Calculated properties

Task: estimate the harmonic transition-state theory on RPBE//rev-vdW-DF2 result for Rh(PF3)(a) → Rh(a) + PF3(a) on the (100) face of rhodium (remark: a ligand is bound by another atom than usual; the saddle is mainly another motion than the bond's breaking).
Answer: log10 of the forward rate coefficient in s⁻¹ at 200 °C 11.9, log10 of the forward rate coefficient in s⁻¹ at 300 °C 12.0 and log10 of the forward rate coefficient in s⁻¹ at 400 °C 12.0

Q: What does harmonic transition-state theory on optB88-vdW//rev-vdW-DF2 give for the reaction Ru(C6H6)(tmm)* + O* → Ru(CH2C(CH)CH2)(C6H6)* + OH* on Ru(0001) precovered with 10.1 O per nm² (1.59 nm² cell, tmm: trimethylenemethane) (remark: the same calculation in rev-vdW-DF2 missed its lab check on clean surfaces' barriers; may be too fast, as any rise to the separated fragments isn't counted)?
A: The log10 of the forward rate constant in s⁻¹ at 200 °C, per site at unit coverages is 3.0, the log10 of the forward rate constant in s⁻¹ at 300 °C, per site at unit coverages is 4.7 and the log10 of the forward rate constant in s⁻¹ at 400 °C, per site at unit coverages is 6.0.

Task: estimate the harmonic transition-state theory on r2SCAN+rVV10//rev-vdW-DF2 result for the reaction Ni(CH2CHCH2)(Cp)* → Ni(Cp)* + CH2CHCH2* on Al/Ni-terminated NiAl(110) precovered with 10.7 H per nm² (simulation cell of 0.94 nm² in the surface plane) (remark: the same calculation in rev-vdW-DF2 missed its lab check on clean surfaces' barriers; DFT didn't follow the whole path; may be too fast, as any rise to the separated fragments isn't counted).
Answer: log10 of the forward rate coefficient in s⁻¹ at 200 °C 3.2, log10 of the forward rate coefficient in s⁻¹ at 300 °C 4.8, log10 of the forward rate coefficient in s⁻¹ at 400 °C 5.9 and decadic logarithm of the reactive sticking coefficient at 300 °C in the absence of blocking by the layer -7.0

Task: estimate the harmonic transition-state theory on r2SCAN+rVV10//rev-vdW-DF2 result for SiH(CH3)3* → Si(CH3)3* + H* on Ir(111) precovered with 7.8 Si/nm² (simulation cell of 1.03 nm² in the surface plane) (remark: the same calculation in rev-vdW-DF2 missed its lab check on clean surfaces' barriers; may be too fast, as any rise to the separated fragments isn't counted).
Answer: log10 of the forward rate coefficient in s⁻¹ at 200 °C 10.5, log10 of the forward rate coefficient in s⁻¹ at 300 °C 10.7, log10 of the forward rate coefficient in s⁻¹ at 400 °C 10.8 and reactive sticking coefficient at 300 °C (log10) -1.3

Task: estimate the harmonic transition-state theory on rev-vdW-DF2 result for Si3H8* → SiH3SiH2* + SiH3* on Si-terminated CoSi2(111) with 6.3 CH2CHCH2 nm⁻² preadsorbed (simulation cell of 1.12 nm² in the surface plane) (remark: this method missed its lab check on clean surfaces' barriers; the surface itself rearranges; the search may have missed a lower arrangement of the layer; no saddle, and the path may rise further).
Answer: log10 of the forward rate coefficient in s⁻¹ at 200 °C -15.9, log10 of the forward rate coefficient in s⁻¹ at 300 °C -10.6, log10 of the forward rate coefficient in s⁻¹ at 400 °C -6.9 and decadic logarithm of the reactive sticking coefficient at 300 °C in the absence of blocking by the layer -23.1

Q: What does harmonic transition-state theory on rev-vdW-DF2 give for the decomposition of SiHCl3* to SiCl3* + H* over silicon-terminated tetragonal MoSi2(112) with preadsorbed molybdenum (19.4 atoms/nm²) (simulation cell of 1.24 nm² in the surface plane) (remark: this method missed its lab check on clean surfaces' barriers; an adsorbed state may be short-lived; it may split as it lands; the path may rise further; only an estimate, as no saddle converged; may be too fast, as any rise to the separated fragments isn't counted; further bonds break past the saddle)?
A: The log10 of the forward rate coefficient in s⁻¹ at 200 °C is 9.2, the log10 of the forward rate coefficient in s⁻¹ at 300 °C is 9.7 and the log10 of the forward rate coefficient in s⁻¹ at 400 °C is 10.1.

Q: What does harmonic transition-state theory on RPBE//rev-vdW-DF2 give for the CH4* → CH3* + H* step on a θ-CuAl2(101) slab with mixed Al/Cu termination?
A: The log10 of the forward rate coefficient in s⁻¹ at 200 °C is -7.4, the log10 of the forward rate coefficient in s⁻¹ at 300 °C is -4.3, the log10 of the forward rate coefficient in s⁻¹ at 400 °C is -2.1, the log10(k_rev/s⁻¹) at 300 °C, per site at unit coverages is 0.4 and the reactive sticking coefficient at 300 °C (log10) is -17.1.

Task: estimate the harmonic transition-state theory on optB88-vdW//rev-vdW-DF2 result for the reaction MoO2Cl2* + Si* → MoO2Cl* + SiCl* on Mo(321) precovered with 5.4 Si per nm² (1.11 nm² cell) (remark: the same calculation in rev-vdW-DF2 missed its lab check on clean surfaces' barriers; it may split as it lands; the barrier may be too low, as DFT didn't follow the whole path; may be too fast, as any rise to the separated fragments isn't counted).
Answer: log10 of the forward rate constant in s⁻¹ at 200 °C, per site at unit coverages 2.5, log10 of the forward rate constant in s⁻¹ at 300 °C, per site at unit coverages 4.2 and log10 of the forward rate constant in s⁻¹ at 400 °C, per site at unit coverages 5.5

Q: What does harmonic transition-state theory on rev-vdW-DF2 give for Hf(NH3)Br2(ads) → Hf(NH3)Br(ads) + Br(ads) on HfN(100) with mixed Hf/N termination (remark: this method missed its lab check on barriers)?
A: The log10 of the forward rate coefficient in s⁻¹ at 200 °C is 5.2, the log10 of the forward rate coefficient in s⁻¹ at 300 °C is 6.5 and the log10 of the forward rate coefficient in s⁻¹ at 400 °C is 7.4.

Q: What does harmonic transition-state theory on r2SCAN+rVV10//rev-vdW-DF2 give for the surface step MoF6* + SiI3* → MoF5* + SiFI3* on the silicon-terminated (110) face of Mo5Si3 (remark: the same calculation in rev-vdW-DF2 missed its lab check on barriers; the path may rise further; a much lower path may exist; only an estimate, as no saddle converged; further bonds break past the saddle)?
A: The log10 of the forward rate constant in s⁻¹ at 200 °C, per site at unit coverages is -3.2, the log10 of the forward rate constant in s⁻¹ at 300 °C, per site at unit coverages is -0.3, the log10 of the forward rate constant in s⁻¹ at 400 °C, per site at unit coverages is 1.7 and the log10(k_rev/s⁻¹) at 300 °C, per site at unit coverages is -0.3.

Task: estimate the harmonic transition-state theory on r2SCAN+rVV10//rev-vdW-DF2 result for AlHF(ads) → AlF(ads) + H(ads) on RuAl(110) with mixed Al/Ru termination (remark: the same calculation in rev-vdW-DF2 missed its lab check on barriers; the slab's lower magnetic state isn't used).
Answer: log10 of the forward rate coefficient in s⁻¹ at 200 °C 12.2, log10 of the forward rate coefficient in s⁻¹ at 300 °C 12.4 and log10 of the forward rate coefficient in s⁻¹ at 400 °C 12.5

Task: estimate the harmonic transition-state theory on RPBE//rev-vdW-DF2 result for adsorbed Al(CH3)I2 → adsorbed Al(CH3)I + adsorbed I on η2-CuAl(001) with Al/Cu termination, lattice axes labelled so that b < c < a (remark: the saddle has no imaginary mode on a rigid slab).
Answer: log10 of the forward rate coefficient in s⁻¹ at 200 °C 9.3, log10 of the forward rate coefficient in s⁻¹ at 300 °C 9.9, log10 of the forward rate coefficient in s⁻¹ at 400 °C 10.3, log10(k_rev/s⁻¹) at 300 °C, per site at unit coverages 10.0 and reactive sticking coefficient at 300 °C (log10) 0.0

Q: What does harmonic transition-state theory on rev-vdW-DF2 give for the TiSi2(111) surface reaction Si2H6* → SiH3SiH2* + H* (C54 structure, Si-terminated slab, 5.9 at./nm² of preadsorbed I) (simulation cell of 1.36 nm² in the surface plane) (remark: this method missed its lab check on clean surfaces' barriers; the layer has a lower arrangement that the search missed; the surface itself rearranges; the layer rearranges into a higher form than its reference, and a lower one may exist)?
A: The log10 of the forward rate coefficient in s⁻¹ at 200 °C is 5.4, the log10 of the forward rate coefficient in s⁻¹ at 300 °C is 6.4 and the log10 of the forward rate coefficient in s⁻¹ at 400 °C is 7.1.